When URh2O6 (P-31m) (temperature: 300) is calculated with r2SCAN+rVV10, the lattice thermal conductivity in r2SCAN with dispersion forces at 300 K in the best direction is 41.5 W/(m K), the lattice thermal conductivity in its worst direction at 300 K by the Boltzmann equation in r2SCAN is 6.88 W/(m K), the ratio of the lattice thermal conductivity in r2SCAN with dispersion forces at 300 K in the best direction to that in the worst is 6.0, the mean lattice thermal conductivity with one isotope of each element at 300 K by the Boltzmann equation in r2SCAN is 29.98 W/(m K), the mean width of the phonons, as a share of their frequency, in r2SCAN with dispersion forces at 300 K is 0.5 % and the share of the lattice thermal conductivity that is tunnelling between modes at 300 K by the Boltzmann equation in r2SCAN is 1 %.
We ran r2SCAN+rVV10 on ZrBrCl (P-6m2) (temperature: 300) and found that its lattice thermal conductivity in r2SCAN with dispersion forces at 300 K in the best direction is 26.5 W/(m K), its lattice thermal conductivity in its worst direction at 300 K by the Boltzmann equation in r2SCAN is 1.00 W/(m K), its ratio of the lattice thermal conductivity in r2SCAN with dispersion forces at 300 K in the best direction to that in the worst is 26.5, its mean lattice thermal conductivity with one isotope of each element at 300 K by the Boltzmann equation in r2SCAN is 19.04 W/(m K), its mean width of the phonons, as a share of their frequency, in r2SCAN with dispersion forces at 300 K is 0.5 % and its share of the lattice thermal conductivity that is tunnelling between modes at 300 K by the Boltzmann equation in r2SCAN is 0.0 %.
We ran r2SCAN+D4 on HfS3 (P2_1/m) (temperature: 300) and found that its lattice thermal conductivity in r2SCAN with dispersion forces at 300 K in the best direction is 25.1 W/(m K), its lattice thermal conductivity in its worst direction at 300 K by the Boltzmann equation in r2SCAN is 1.32 W/(m K), its mean lattice thermal conductivity with one isotope of each element at 300 K by the Boltzmann equation in r2SCAN is 12.69 W/(m K), its mean width of the phonons, as a share of their frequency, at 300 K by the Boltzmann equation in r2SCAN is 1.3 % and its free path beyond which half of the heat is carried at 300 K by the Boltzmann equation in r2SCAN is 105.6 nm.
When LaOI (P4/nmm) (temperature: 300) is calculated with r2SCAN+D4, the lattice thermal conductivity in r2SCAN with dispersion forces at 300 K in the best direction is 8.1 W/(m K), the lattice thermal conductivity in its worst direction at 300 K by the Boltzmann equation in r2SCAN is 0.89 W/(m K), the ratio of the lattice thermal conductivity in r2SCAN with dispersion forces at 300 K in the best direction to that in the worst is 9.2, the mean lattice thermal conductivity with one isotope of each element at 300 K by the Boltzmann equation in r2SCAN is 5.72 W/(m K), the mean width of the phonons, as a share of their frequency, at 300 K by the Boltzmann equation in r2SCAN is 1.7 % and the free path beyond which half of the heat is carried at 300 K by the Boltzmann equation in r2SCAN is 32.0 nm.
We ran r2SCAN+rVV10 on TaOIBr (C2/m) (temperature: 300) and found that its lattice thermal conductivity in r2SCAN with dispersion forces at 300 K in the best direction is 19.4 W/(m K), its lattice thermal conductivity in its worst direction at 300 K by the Boltzmann equation in r2SCAN is 1.10 W/(m K), its ratio of the lattice thermal conductivity in r2SCAN with dispersion forces at 300 K in the best direction to that in the worst is 17.7, its mean lattice thermal conductivity with one isotope of each element at 300 K by the Boltzmann equation in r2SCAN is 11.51 W/(m K), its mean width of the phonons, as a share of their frequency, in r2SCAN with dispersion forces at 300 K is 1.2 % and its share of the lattice thermal conductivity that is tunnelling between modes at 300 K by the Boltzmann equation in r2SCAN is 1 %.
When ErOBr (R-3m) (temperature: 300) is calculated with r2SCAN+rVV10, the lattice thermal conductivity in r2SCAN with dispersion forces at 300 K in the best direction is 17.4 W/(m K), the mean lattice thermal conductivity with one isotope of each element at 300 K by the Boltzmann equation in r2SCAN is 12.42 W/(m K), the share of the heat-carrying phonons' scattering that is by four-phonon collisions at 300 K by the Boltzmann equation in r2SCAN is 7 % and the free path beyond which half of the heat is carried at 300 K by the Boltzmann equation in r2SCAN is 46.8 nm.
When NbS2Cl2 (Cc) (temperature: 300) is calculated with r2SCAN+rVV10, the lattice thermal conductivity in r2SCAN with dispersion forces at 300 K in the best direction is 9.2 W/(m K), the mean lattice thermal conductivity with one isotope of each element at 300 K by the Boltzmann equation in r2SCAN is 5.74 W/(m K), the share of the heat-carrying phonons' scattering that is by four-phonon collisions at 300 K by the Boltzmann equation in r2SCAN is 6 % and the free path beyond which half of the heat is carried at 300 K by the Boltzmann equation in r2SCAN is 50.6 nm.
When Hf2PtSe4S2 (P-3m1) is calculated with r2SCAN+D4, the lattice thermal conductivity in r2SCAN with dispersion forces at 300 K in the best direction is 24.3 W/(m K) and the share of the heat-carrying phonons' scattering that is by four-phonon collisions at 300 K by the Boltzmann equation in r2SCAN is 7 %.
We ran r2SCAN+rVV10 on Al2MgSb2Se4 (P-3m1) (temperature: 300) and found that its lattice thermal conductivity in r2SCAN with dispersion forces at 300 K in the best direction is 11.0 W/(m K), its mean lattice thermal conductivity with one isotope of each element at 300 K by the Boltzmann equation in r2SCAN is 7.89 W/(m K), its share of the heat-carrying phonons' scattering that is by four-phonon collisions at 300 K by the Boltzmann equation in r2SCAN is 11 %, its free path beyond which half of the heat is carried at 300 K by the Boltzmann equation in r2SCAN is 33.1 nm, its lattice thermal conductivity along a at 300 K by the Boltzmann equation in r2SCAN is 10.99 W/(m K) and its lattice thermal conductivity along b at 300 K by the Boltzmann equation in r2SCAN is 10.99 W/(m K).
We ran r2SCAN+rVV10 on Pt2PdS6 (P3m1) (temperature: 300) and found that its lattice thermal conductivity in r2SCAN with dispersion forces at 300 K in the best direction is 118.3 W/(m K), its lattice thermal conductivity in its worst direction at 300 K by the Boltzmann equation in r2SCAN is 0.95 W/(m K), its ratio of the lattice thermal conductivity in r2SCAN with dispersion forces at 300 K in the best direction to that in the worst is 124.0, its mean lattice thermal conductivity with one isotope of each element at 300 K by the Boltzmann equation in r2SCAN is 85.36 W/(m K), its mean width of the phonons, as a share of their frequency, in r2SCAN with dispersion forces at 300 K is 0.3 % and its share of the lattice thermal conductivity that is tunnelling between modes at 300 K by the Boltzmann equation in r2SCAN is 0.0 %.
We ran r2SCAN+rVV10 on LuSCl (Pbcn) (temperature: 300) and found that its lattice thermal conductivity in r2SCAN with dispersion forces at 300 K in the best direction is 6.9 W/(m K), its mean lattice thermal conductivity with one isotope of each element at 300 K by the Boltzmann equation in r2SCAN is 4.82 W/(m K), its share of the heat-carrying phonons' scattering that is by four-phonon collisions at 300 K by the Boltzmann equation in r2SCAN is 14 % and its free path beyond which half of the heat is carried at 300 K by the Boltzmann equation in r2SCAN is 56.2 nm.
When YOBr (P4/nmm) (temperature: 300) is calculated with r2SCAN+rVV10, the lattice thermal conductivity in r2SCAN with dispersion forces at 300 K in the best direction is 8.3 W/(m K), the mean lattice thermal conductivity with one isotope of each element at 300 K by the Boltzmann equation in r2SCAN is 5.97 W/(m K), the share of the heat-carrying phonons' scattering that is by four-phonon collisions at 300 K by the Boltzmann equation in r2SCAN is 11 % and the free path beyond which half of the heat is carried at 300 K by the Boltzmann equation in r2SCAN is 9.9 nm.
When PdMgS2Cl2 (P-3m1) (temperature: 300) is calculated with r2SCAN+rVV10, the lattice thermal conductivity in r2SCAN with dispersion forces at 300 K in the best direction is 34.1 W/(m K), the mean lattice thermal conductivity with one isotope of each element at 300 K by the Boltzmann equation in r2SCAN is 24.44 W/(m K), the share of the heat-carrying phonons' scattering that is by four-phonon collisions at 300 K by the Boltzmann equation in r2SCAN is 8 % and the free path beyond which half of the heat is carried at 300 K by the Boltzmann equation in r2SCAN is 68.6 nm.